{"compound": "Co4VZr", "space_group": "F-43m", "method": "r2SCAN", "n(Zr 4d) per atom summed over filled states": 3.3, "normalized first moment of the occupied Zr 4d projected density of states about E_F [eV]": -2.52, "n(V 3d) per atom summed over filled states": 3.9, "normalized first moment of the occupied V 3d projected density of states about E_F [eV]": -1.39, "n(Co 3d) per atom summed over filled states": 7.8, "normalized first moment of the occupied Co 3d projected density of states about E_F [eV]": -2.51}
{"compound": "F6GaRbSr", "space_group": "P312", "method": "r2SCAN", "n(Rb 4p) per atom summed over filled states": 6.0, "Rb 4p-band center vs. VBM (occupied states) [eV]": -6.39, "n(Ga 4s) per atom summed over filled states": 0.4, "Ga 4s-band center vs. VBM (occupied states) [eV]": -4.15, "n(Ga 4p) per atom summed over filled states": 0.5, "Ga 4p-band center vs. VBM (occupied states) [eV]": -2.33}
{"compound": "Au4MgSc2Sn", "space_group": "R-3m", "method": "r2SCAN", "n(Sn 5p) per atom summed over filled states": 3.3, "normalized first moment of the occupied Sn 5p projected density of states about E_F [eV]": -3.49}
{"compound": "MgO7P2V", "space_group": "C2", "method": "r²SCAN+U", "n(V 3d) per atom summed over filled states": 3.4, "V 3d-band center vs. VBM (occupied states) [eV]": -0.68, "n(P 3p) per atom summed over filled states": 0.9, "P 3p-band center vs. VBM (occupied states) [eV]": -7.98, "n(O 2p) per atom summed over filled states": 4.9, "O 2p-band center vs. VBM (occupied states) [eV]": -5.74}
{"compound": "Ba6Ag5Ga", "space_group": "Immm", "method": "r2SCAN", "n(Ga 4p) per atom summed over filled states": 3.2, "normalized first moment of the occupied Ga 4p projected density of states about E_F [eV]": -0.78}
{"compound": "AuSbP2F12", "space_group": "P21/c", "method": "r²SCAN+rVV10", "n(Au 5d) per atom summed over filled states": 9.6, "Au 5d-band center vs. VBM (occupied states) [eV]": -1.86, "n(Sb 5s) per atom summed over filled states": 0.6, "Sb 5s-band center vs. VBM (occupied states) [eV]": -8.61, "n(Sb 5p) per atom summed over filled states": 0.8, "Sb 5p-band center vs. VBM (occupied states) [eV]": -5.36}
{"compound": "(C6H10O4N2)Cl2", "space_group": "P-1", "method": "r²SCAN+rVV10", "n(C 2p) per atom summed over filled states": 2.3, "C 2p-band center vs. VBM (occupied states) [eV]": -6.04, "n(H 1s) per atom summed over filled states": 0.4, "H 1s-band center vs. VBM (occupied states) [eV]": -8.62, "n(O 2p) per atom summed over filled states": 4.5, "O 2p-band center vs. VBM (occupied states) [eV]": -5.54}
{"compound": "Ca7Mn6O22SrTi2", "space_group": "P1", "method": "r²SCAN+U", "n(Mn 3d) per atom summed over filled states": 4.9, "normalized first moment of the occupied Mn 3d projected density of states about E_F [eV]": -4.62, "n(Ti 3d) per atom summed over filled states": 2.0, "normalized first moment of the occupied Ti 3d projected density of states about E_F [eV]": -4.79, "n(O 2p) per atom summed over filled states": 5.1, "normalized first moment of the occupied O 2p projected density of states about E_F [eV]": -3.72}